According to HSE06, the Vac_N–Zn_Ga complex in GaN (gallium nitride) (net spin 1 μB at charge +1 and 0 μB at charge 0) (remark: one charge is never the lowest (negative U); such values missed their lab check) has an E(q = +1, Req of q = 0) − E(q = +1, Req of q = +1) of 0.84 eV, a Huang-Rhys parameter for charge state +1, from the relaxed geometry of charge state 0 of 35, an effective phonon energy ħΩ in charge state +1, along the +1/0 configuration coordinate of 21 meV, an E(q = 0, Req of q = +1) − E(q = 0, Req of q = 0) of 0.96 eV, a Huang-Rhys parameter for charge state 0, from the relaxed geometry of charge state +1 of 35 and an effective phonon energy ħΩ in charge state 0, along the +1/0 configuration coordinate of 24 meV.
At the HISS level, the N_O–N_O complex in monoclinic hafnium oxide (on the O site with 4 Hf neighbours at a mean 2.20 Å and the O site with 4 Hf neighbours at a mean 2.20 Å, net spin 1 μB at charge -1 and 0 μB at charge -2, in a metastable form at charge -2) (remark: one charge is never the lowest (negative U); the pair isn't bound at some charges; such values missed their lab check) shows an E(q = -1, Req of q = -2) − E(q = -1, Req of q = -1) of 1.12 eV, a Huang-Rhys parameter for charge state -1, from the relaxed geometry of charge state -2 of 33, an effective phonon energy ħΩ in charge state -1, along the -1/-2 configuration coordinate of 28 meV, an E(q = -2, Req of q = -1) − E(q = -2, Req of q = -2) of 1.27 eV, a Huang-Rhys parameter for charge state -2, from the relaxed geometry of charge state -1 of 35 and an effective phonon energy ħΩ in charge state -2, along the -1/-2 configuration coordinate of 32 meV.
According to r2SCAN, the Vac_Ti defect in tetragonal strontium titanate [I4/mcm] (net spin 0 μB at charge -2 and 1 μB at charge -3, in a metastable form at charge -2) (remark: one charge is never the lowest (negative U); depends on the cell's size; may include a distortion of the host itself; from an extrapolated curve; such values missed their lab check) has an E(q = -2, Req of q = -3) − E(q = -2, Req of q = -2) of 2.95 eV and an E(q = -3, Req of q = -2) − E(q = -3, Req of q = -3) of 3.57 eV.
According to HSE06, the Rh_Mg defect in MgO (magnesium oxide) (net spin 1 μB at charge +2 and 0 μB at charge +1) (remark: such values missed their lab check) has an E(q = +2, Req of q = +1) − E(q = +2, Req of q = +2) of 1.01 eV, a Huang-Rhys parameter for charge state +2, from the relaxed geometry of charge state +1 of 13, an effective phonon energy ħΩ in charge state +2, along the +2/+1 configuration coordinate of 74 meV, an E(q = +1, Req of q = +2) − E(q = +1, Req of q = +1) of 1.06 eV, a Huang-Rhys parameter for charge state +1, from the relaxed geometry of charge state +2 of 13 and an effective phonon energy ħΩ in charge state +1, along the +2/+1 configuration coordinate of 74 meV.
According to HISS, the N_i defect in cubic diamond (carbon) (net spin 1 μB at charge 0 and 0 μB at charge -1) (remark: such values missed their lab check) has an E(q = 0, Req of q = -1) − E(q = 0, Req of q = 0) of 0.06 eV, a Huang-Rhys parameter for charge state 0, from the relaxed geometry of charge state -1 of 0.64, an effective phonon energy ħΩ in charge state 0, along the 0/-1 configuration coordinate of 95 meV, an E(q = -1, Req of q = 0) − E(q = -1, Req of q = -1) of 0.06 eV, a Huang-Rhys parameter for charge state -1, from the relaxed geometry of charge state 0 of 0.64 and an effective phonon energy ħΩ in charge state -1, along the 0/-1 configuration coordinate of 94 meV.
At the HSE06 level, the Ge_Si–Ge_Si complex in beta-silicon nitride [P63/m] (net spin 1 μB at charge -1 and 0 μB at charge -2, in a metastable form at charge -2) (remark: one charge is never the lowest (negative U); such values missed their lab check) shows an E(q = -1, Req of q = -2) − E(q = -1, Req of q = -1) of 1.58 eV, a Huang-Rhys parameter for charge state -1, from the relaxed geometry of charge state -2 of 38, an effective phonon energy ħΩ in charge state -1, along the -1/-2 configuration coordinate of 37 meV, an E(q = -2, Req of q = -1) − E(q = -2, Req of q = -2) of 1.31 eV, a Huang-Rhys parameter for charge state -2, from the relaxed geometry of charge state -1 of 29 and an effective phonon energy ħΩ in charge state -2, along the -1/-2 configuration coordinate of 41 meV.
According to r2SCAN, the Ni_Sn defect in cassiterite (tin dioxide) (net spin 3 μB at charge -1 and 2 μB at charge -2) (remark: the spin is unsure; such values missed their lab check) has an E(q = -1, Req of q = -2) − E(q = -1, Req of q = -1) of 0.60 eV, a Huang-Rhys parameter for charge state -1, from the relaxed geometry of charge state -2 of 9.0, an effective phonon energy ħΩ in charge state -1, along the -1/-2 configuration coordinate of 59 meV, an E(q = -2, Req of q = -1) − E(q = -2, Req of q = -2) of 0.60 eV, a Huang-Rhys parameter for charge state -2, from the relaxed geometry of charge state -1 of 9.0 and an effective phonon energy ħΩ in charge state -2, along the -1/-2 configuration coordinate of 59 meV.
At the HISS level, the P_Si–C_O complex in alpha-quartz silica (net spin 2 μB at charge +1 and 1 μB at charge 0) (remark: such values missed their lab check) shows an E(q = +1, Req of q = 0) − E(q = +1, Req of q = +1) of 1.38 eV, a Huang-Rhys parameter for charge state +1, from the relaxed geometry of charge state 0 of 23, an effective phonon energy ħΩ in charge state +1, along the +1/0 configuration coordinate of 52 meV, an E(q = 0, Req of q = +1) − E(q = 0, Req of q = 0) of 1.42 eV, a Huang-Rhys parameter for charge state 0, from the relaxed geometry of charge state +1 of 23 and an effective phonon energy ħΩ in charge state 0, along the +1/0 configuration coordinate of 53 meV.
At the HSE06 level, the W_i defect in alpha-alumina (net spin 0 μB at charge +6 and 1 μB at charge +5, in a metastable form at charge +5) (remark: the same atoms are lower as another defect; one charge is never the lowest (negative U); an unsure charge correction; such values missed their lab check) shows an E(q = +6, Req of q = +5) − E(q = +6, Req of q = +6) of 1.14 eV, a Huang-Rhys parameter for charge state +6, from the relaxed geometry of charge state +5 of 14, an effective phonon energy ħΩ in charge state +6, along the +6/+5 configuration coordinate of 74 meV, an E(q = +5, Req of q = +6) − E(q = +5, Req of q = +5) of 1.17 eV, a Huang-Rhys parameter for charge state +5, from the relaxed geometry of charge state +6 of 14 and an effective phonon energy ħΩ in charge state +5, along the +6/+5 configuration coordinate of 74 meV.
At the HISS level, the C_i–Au_Si complex in Si (silicon) (net spin 2 μB at charge +1 and 1 μB at charge 0) (remark: the same atoms are lower as another defect; the spin is unsure; such values missed their lab check) shows an E(q = +1, Req of q = 0) − E(q = +1, Req of q = +1) of 0.13 eV, a Huang-Rhys parameter for charge state +1, from the relaxed geometry of charge state 0 of 10, an effective phonon energy ħΩ in charge state +1, along the +1/0 configuration coordinate of 13 meV, an E(q = 0, Req of q = +1) − E(q = 0, Req of q = 0) of 0.11 eV, a Huang-Rhys parameter for charge state 0, from the relaxed geometry of charge state +1 of 6.0 and an effective phonon energy ħΩ in charge state 0, along the +1/0 configuration coordinate of 19 meV.
According to DD-r2SCAN, the H_i–W_Hf complex in ordered Hf0.5Zr0.5O2 [Pc] (net spin 1 μB at charge -2 and 0 μB at charge -3, in a metastable form at charge -3) (remark: such values missed their lab check) has an E(q = -2, Req of q = -3) − E(q = -2, Req of q = -2) of 0.81 eV, a Huang-Rhys parameter for charge state -2, from the relaxed geometry of charge state -3 of 23, an effective phonon energy ħΩ in charge state -2, along the -2/-3 configuration coordinate of 28 meV, an E(q = -3, Req of q = -2) − E(q = -3, Req of q = -3) of 0.73 eV, a Huang-Rhys parameter for charge state -3, from the relaxed geometry of charge state -2 of 20 and an effective phonon energy ħΩ in charge state -3, along the -2/-3 configuration coordinate of 26 meV.
At the HISS level, Rh on Ga's site in zinc-blende GaP [F-43m] (net spin 0 μB at charge +2 and 1 μB at charge +1) (remark: such values missed their lab check) shows an E(q = +2, Req of q = +1) − E(q = +2, Req of q = +2) of 0.21 eV, a Huang-Rhys parameter for charge state +2, from the relaxed geometry of charge state +1 of 10, an effective phonon energy ħΩ in charge state +2, along the +2/+1 configuration coordinate of 18 meV, an E(q = +1, Req of q = +2) − E(q = +1, Req of q = +1) of 0.23 eV, a Huang-Rhys parameter for charge state +1, from the relaxed geometry of charge state +2 of 11 and an effective phonon energy ħΩ in charge state +1, along the +2/+1 configuration coordinate of 20 meV.